{"formula": "cubic tungsten triselenide (WSe3)", "sg": "Pm-3m, no. 221", "case": "ε_biax = +0.8% in the (001) plane", "xc": "PET-OMAD-S (machine-learned potential)", "lowest optical phonon at the zone centre (negative if imaginary) [cm⁻¹]": -46.56}
{"formula": "cubic Li3Te4V", "sg": "P-43m, no. 215", "xc": "r²SCAN", "mean electron mass [m_e]": 1.92}
{"formula": "rhombohedral Ba3Lu4O9", "sg": "R3, no. 146", "case": "uniaxially strained by +1.5% along [1-100], zero transverse strain", "xc": "r²SCAN", "energy relative to the unstrained cell [meV/atom]": 2.366, "uniaxial stress, positive in tension [GPa]": 3.097}
{"formula": "La5ScIn2N2", "sg": "I4/mmm", "xc": "r²SCAN", "remark": "without LO-TO splitting", "top optical phonon [cm-1]": 400}